DFT results

1. α-cristobalite SiO2(101) with 4.9 single silanols per nm², reaction O-VOCl2* + H2O + H2O → O-VOCl(OH)* + HCl + H2O (co-reactant's ligand exchange; following O-H* + VOCl3 → O-VOCl2* + HCl; the grafted V is bonded to one O of the surface), 1.63 nm² cell: transition-state theory on rev-vdW-DF2//r²SCAN+rVV10 (remark: r2SCAN+rVV10 missed its lab check on barriers; the products lie above the transition state) log10 of the rate coefficient in s⁻¹ for crossing the barrier out of the adsorbed state at 100 °C 7.1, log10 of the rate coefficient in s⁻¹ for crossing the barrier out of the adsorbed state at 200 °C 8.4, log10 of the rate coefficient in s⁻¹ for crossing the barrier out of the adsorbed state at 300 °C 9.2, log10 of the rate coefficient in s⁻¹ for crossing the barrier out of the adsorbed state at 400 °C 9.8
2. Ge(111), with one H on each top Ge atom, etch step (*Ge)GeI3 → *GeI + GeI2(g) (GeI2 leaving; once the site has reacted with 2 HI), 1.25 nm² cell: transition-state theory on RPBE//r²SCAN+rVV10 (remark: r2SCAN+rVV10 missed its lab check on barriers; the saddle may be that of another motion) lg(k/s⁻¹) for passage over the barrier at 25 °C 9.2, lg(k/s⁻¹) for passage over the barrier at 250 °C 10.8, lg(k/s⁻¹) for passage over the barrier at 600 °C 11.6